| crystal | space group | system | functional | remark | result |
|---|---|---|---|---|---|
| dimerized Si0.5Ge0.5(100)-(2×1) with all dimer atoms singly capped by hydrogen | - | etch step (*Ge)2(*SiH)Ge• + Cl2(g) → (*Ge)2(*SiH)GeCl + Cl(g) (the dangling bond taking Cl from Cl2), 1.22 nm² supercell | r²SCAN+rVV10 | this method missed its lab check on barriers; no saddle was found; one random arrangement of the alloy; other bonds change too; semilocal DFT tends to lower or remove radicals' barriers; the barrier from the intact adsorbed state is unknown | overall barrier (largest rise from any state to a later one, desorption included) 1.66 eV |
| hydroxylated monoclinic HfO2(-111), with 2.3 terminal OH and 2.3 bridging OH per nm² | - | reaction O-Hf(NEtMe)3* + O → O-HfO(NEtMe)2* + NEtMe (ligand's substitution by a radical; following O-H* + Hf(NEtMe)4 → O-Hf(NEtMe)3* + HNEtMe; the grafted Hf is bonded to two O of the surface), 1.31 nm² cell | rev-vdW-DF2//r²SCAN+rVV10 | not checked against measurements | reaction energy (from the separated reactants to the separated products) -2.79 eV; reaction energy (from the separated reactants to the separated products, at the best site found) -2.82 eV |
| gaseous AlCl2(OH) | - | name: dichloro(hydroxo)aluminium | G0W0@ωB97X-D3(BJ)//ωB97X-D3(BJ) | - | binding energy of occupied level 1 (counted from the highest, with levels of like energy grouped) 12.1 eV |
| α-cristobalite SiO2(101) with 4.9 single silanols per nm² | - | reaction O-WCl5* + NH3 → O-WCl4(NH2)* + HCl (co-reactant's ligand exchange; following O-H* + WCl6 → O-WCl5* + HCl; the grafted W is bonded to one O of the surface), 1.63 nm² cell | transition-state theory on r²SCAN+rVV10 | this method missed its lab check on barriers | log10 of the rate constant of crossing the barrier in s⁻¹ (from the adsorbed state, 300 °C) 2.6; log10 of the rate constant of crossing the barrier in s⁻¹ (from the adsorbed state, 400 °C) 4.1 |
| alpha-Al2O3 | R-3c | H–Zr complex (H_i–Zr_Al), charge +1, spin 1/2, about C1 symmetry, nucleus: H with 1 O at 1.59 Å and 1 Zr at 1.93 Å, part of the defect and with the most spin | DD-PBE0 on HSE06 geometries | this charge is never the stable one | isotropic ¹H hyperfine coupling a 1062 MHz; axial ¹H hyperfine coupling b (A∥ = a + 2b) 12.8 MHz; net spin on the atom (in its Voronoi cell) 0.548 electrons |
| abstraction reaction SiH3N(CH3)2 + CF3 → SiH2N(CH3)2 + CHF3 in the gas phase | - | - | PBE0-D3(BJ)//ωB97X-D3(BJ) | the same calculation in ωB97M-V missed its lab check on activation energies | activation enthalpy at 298 K (from separated reactants, doublet path) -0.5 kJ/mol |
| Ge(100)-(2×1), with one H on each dimer atom | - | etch step (*Ge)GeF3 → *GeF + GeF2(g) (GeF2 leaving; once the site has reacted with 2 HF), 1.28 nm² cell | RPBE//r²SCAN+rVV10 | r2SCAN+rVV10 missed its lab check on barriers | activation barrier 0.70 eV; overall barrier (largest rise from any state to a later one, desorption included) 0.70 eV |
| titanium silicide (TiSi2) | Cmcm | neutral missing Si atom (VSi), chemical potentials bounded by the elemental phases or spontaneous vacancy formation, competing compounds not considered | optB86b-vdW on r²SCAN geometries | not checked against measurements | formation energy (Ti-rich) 0.03 eV; formation energy (Si-rich) 0.88 eV |